DFT results

* Hf2B3C (Imm2): GGA-PBEsol atomic volume 9.4 Å³ per atom
* ZrSc₃(110) (P4/mmm), 11.3-Å-thick slab: vdW-DF2 density of electronic states g(E) within roughly 0.2 eV on either side of the Fermi level 2.002 states/eV per atom
* In₆P₅As (C2): SevenNet-l3i5 (machine-learned potential) atomic volume 26.9 Å³ per atom
* Cd₈SSe₃Te₄ (P3m1), Cl incorporated on the Se sublattice (Cl_Se) (site 2 of 3), 1 out of 9: GGA-PBEsol theoretical HOMO-LUMO gap 0.000 eV
* SnWS₃Se(110) (Imm2), 5.1-Å-thick slab: DFT-LDA (remark: doubtful) density of electronic states g(E) within roughly 0.2 eV on either side of the Fermi level 0.391 states/eV per atom
* AlCr₃Nb₂ (R-3m): SCAN density of electronic states g(E) within roughly 0.4 eV on either side of the Fermi level 0.593 states/eV per atom
* MnFe3Ni3 (R3m): PET-OMat-S (machine-learned potential) bulk modulus 66 GPa
* Y₃PSb₂(110) (I4/mmm), 11.9-Å-thick slab: r²SCAN mean nearest-neighbor separation 2.890 Å, distance between the top and bottom atomic planes of the slab 9.539 Å, shortest interatomic distance 2.773 Å
* In3AlP3As (Pmm2), neutral As vacancy, 32-atom cell: r²SCAN total spin magnetic moment of the cell 1 μB, largest on-site spin moment 0.065 μB
* MnCrV₄ (P4/mmm): GGA-PBEsol formation energy per atom -0.17 eV atom⁻¹
* NiCsC₃N₃S₃ (P2₁/c), neutral vacant N site (Va_N) (site 2 of 3), supercell of 44 atoms: GGA-PBEsol (remark: doubtful) theoretical widest DOS gap near the Fermi level EF 0.290 eV, theoretical HOMO-LUMO gap 0.103 eV
* Pd₇Pt₄Rh (P-3m1): PET-OMat-S (machine-learned potential) formation energy per atom -0.02 eV atom⁻¹